Calculations on P42/nmc-phase Hf₀.₅Zr₀.₅O₂ with 3.12% Ga and 3.12% Sc cation substitution, compensated by vacancies on 1.56% of the O sites (unstressed, disorder represented by a single Hf₁₅Zr₁₅GaScO₆₃ quasirandom cell) with HSE06 hybrid DFT (remark: the same calculation in r2SCAN+rVV10 missed its lab check; the tetragonal cell is distorted, and is tetragonal only on average) yield an orientationally averaged static dielectric constant, clamped cell of 34.4, a smallest principal component of the clamped static dielectric tensor of 19.6, an intermediate principal static κ at fixed strain of 36.9 and a highest principal static relative permittivity at constant strain of 46.6.
Calculations on magnesium-doped Hf₀.₂₅Zr₀.₇₅O₂, monoclinic P21/c polymorph, 6.25% cation-site substitution, 3.12% of O sites vacant as compensation (unstressed, disorder represented by a single Zr₂₃Hf₇Mg₂O₆₂ quasirandom cell) with GGA-PBEsol yield an orientationally averaged static dielectric constant, clamped cell of 19.1, a smallest principal component of the clamped static dielectric tensor of 16.5, an intermediate principal static κ at fixed strain of 19.9 and a highest principal static relative permittivity at constant strain of 20.9.
With r2SCAN+rVV10, we obtain for Ga,F-codoped polar orthorhombic Hf₀.₅Zr₀.₅O₂ (Pca2₁) with Ga on 3.12% of cation sites and F on 1.56% of anion sites (unstressed, disorder represented by a single Zr₁₆Hf₁₅GaO₆₃F quasirandom cell) an orientationally averaged static dielectric constant, clamped cell of 22.9, a clamped static relative permittivity along a (long axis) of 20.2, a static dielectric tensor component ε_22 at constant strain of 24.4 and a polar-axis (c) static dielectric constant, strain-clamped of 24.1.
Calculations on P42/nmc tetragonal ZrO₂, Tb on 18.8% of cation sites, compensating O vacancies on 4.69% of O sites (unstressed, disorder represented by a single Zr₂₆Tb₆O₆₁ quasirandom cell) with HSE06 hybrid DFT (remark: the same calculation in r2SCAN+rVV10 missed its lab check; the tetragonal cell is distorted, and is tetragonal only on average; nearer to cubic than to tetragonal) yield an orientationally averaged static dielectric constant, clamped cell of 33.0, a smallest principal component of the clamped static dielectric tensor of 29.3, an intermediate principal static κ at fixed strain of 33.3 and a highest principal static relative permittivity at constant strain of 36.4.
With DFT-LDA, we obtain for monoclinic (P21/c) HfO2 with Mg on 3.12% of the cation sites, compensating vacancies on 1.56% of the O sites and uncompensated vacancies on 1.56% of the O sites (stress-free, one quasi-random Hf31MgO62 cell) (remark: not checked against measurements) an orientationally averaged static dielectric constant, clamped cell of 17.3, a mean optical dielectric constant of 5.09, a smallest principal component of the clamped static dielectric tensor of 14.3, an intermediate principal static κ at fixed strain of 18.0 and a highest principal static relative permittivity at constant strain of 19.6.
With GGA-PBEsol, we obtain for perovskite SrZrO3 with 1 N for O and 1 F for O in 8 formula units (lowest arrangement found, stress-free, space group P1, pseudocubic axes a ≤ b ≤ c, single domain at 0 K and fixed strain) (remark: the same calculation in r2SCAN+rVV10 missed its lab check; the cell is polar, so this may be a frozen ferroelectric's response) a mean zero-frequency dielectric permittivity ε(0) of 35.6, a static κ along the a axis of 36.5, a static dielectric tensor component ε_bb of 34.1 and a static relative permittivity along the c axis of 36.1.
With DFT-LDA, we obtain for t-phase ZrO₂ (space group P42/nmc) with 3.12 cation% Al and 3.12 cation% V (unstressed, disorder represented by a single Zr₃₀AlVO₆₄ quasirandom cell) (remark: the same calculation in r2SCAN+rVV10 missed its lab check) an orientationally averaged static dielectric constant, clamped cell of 37.4, a smallest principal component of the clamped static dielectric tensor of 23.4, an intermediate principal static κ at fixed strain of 41.1 and a highest principal static relative permittivity at constant strain of 47.6.
With DFT-LDA, we obtain for anatase TiO2 with 3 Sb for Ti and 1 Li for Ti in 16 formula units (lowest arrangement found, stress-free, space group C2, the ideal anatase cell's axes a ≤ b, single domain at 0 K and fixed strain) (remark: the same calculation in r2SCAN+rVV10 missed its lab check) a mean zero-frequency dielectric permittivity ε(0) of 29.0, a static κ along the a axis of 33.6, a static dielectric tensor component ε_bb of 33.6 and a static relative permittivity along the c axis of 19.9.
Calculations on rutile-phase TiO₂ doped substitutionally with 1 Gd in place of Ti and interstitially with 1 H per 16 formula units (lowest-energy configuration found, relaxed to zero stress, space group P1, ideal rutile axes with a ≤ b, single domain at 0 K and constant strain) with DFT-LDA (remark: the same calculation in r2SCAN+rVV10 missed its lab check; the rutile cell can't hold a distortion that may lower it; the cell is polar, so this may be a frozen ferroelectric's response; undoped rutile TiO2 comes out much too soft) yield a mean zero-frequency dielectric permittivity ε(0) of 155, a static κ along the a axis of 114, a static dielectric tensor component ε_bb of 133 and a static relative permittivity along the c axis of 219.
Calculations on perovskite BaTiO3 with 1 Nb for Ti and 1 N for O in 8 formula units (lowest arrangement found, stress-free, space group Cm, pseudocubic axes a ≤ b ≤ c, single domain at 0 K and fixed strain) with DFT-LDA (remark: the same calculation in r2SCAN+rVV10 missed its lab check; the cell is polar, so this may be a frozen ferroelectric's response) yield a mean zero-frequency dielectric permittivity ε(0) of 72.8, a static κ along the a axis of 88.7, a static dielectric tensor component ε_bb of 88.7 and a static relative permittivity along the c axis of 41.0.
With GGA-PBEsol, we obtain for tetragonal (P42/nmc) Hf0.75Zr0.25O2 with Mg on 6.25% of the cation sites and compensating vacancies on 3.12% of the O sites (stress-free, one quasi-random Hf23Zr7Mg2O62 cell) (remark: the same calculation in r2SCAN+rVV10 missed its lab check; the tetragonal cell is distorted, and is tetragonal only on average) an orientationally averaged static dielectric constant, clamped cell of 31.3, a smallest principal component of the clamped static dielectric tensor of 21.0, an intermediate principal static κ at fixed strain of 31.7 and a highest principal static relative permittivity at constant strain of 41.2.
With GGA-PBEsol, we obtain for polar orthorhombic (space group No. 29) HfO₂ co-substituted with Al (3.12% of cation sites) and Sc (3.12% of cation sites) plus compensating O-site vacancies (1.56% of O sites) (unstressed, disorder represented by a single Hf₃₀AlScO₆₃ quasirandom cell) an orientationally averaged static dielectric constant, clamped cell of 22.0, a clamped static relative permittivity along a (long axis) of 19.5, a static dielectric tensor component ε_22 at constant strain of 24.2 and a polar-axis (c) static dielectric constant, strain-clamped of 22.3.